{"formula": "1T-hafnium disulfide", "case": "Cu_i", "xc": "hybrid DFT (HSE06)", "d_min(Cu–S), q = +1 [Å]": 2.25}
{"formula": "Ge4Se3S", "sg": "P-1, no. 2", "case": "Cu_Ge, ordered alloy, Wyckoff 2i, site coordination 1 S + 2 Se, d_avg = 2.53 Å", "xc": "r²SCAN+rVV10", "d_min(Cu–S), q = 0 [Å]": 2.20, "displacement of Cu from the lattice site in charge state 0 [Å]": 0.85, "d_min(Cu–S), q = -1 [Å]": 2.21, "displacement of Cu from the lattice site in charge state -1 [Å]": 0.99, "d_min(Cu–S), q = -3 [Å]": 2.38, "displacement of Cu from the lattice site in charge state -3 [Å]": 0.12}
{"formula": "wurtzite cadmium sulphide", "sg": "P6_3mc, no. 186", "case": "Cu_Cd", "xc": "hybrid DFT (HSE06)", "remark": "this charge state isn't settled", "d_min(Cu–S), q = +2 [Å]": 2.25, "displacement of Cu from the lattice site in charge state +2 [Å]": 0.28, "d_min(Cu–S), q = 0 [Å]": 2.31, "displacement of Cu from the lattice site in charge state 0 [Å]": 0.01, "d_min(Cu–S), q = -1 [Å]": 2.35, "displacement of Cu from the lattice site in charge state -1 [Å]": 0.03}
{"formula": "3R-molybdenum disulphide", "sg": "R3m, no. 160", "case": "Cu_i", "xc": "DD-RSH-CAM", "d_min(Cu–S), q = +1 [Å]": 2.13, "d_min(Cu–S), q = 0 [Å]": 2.14}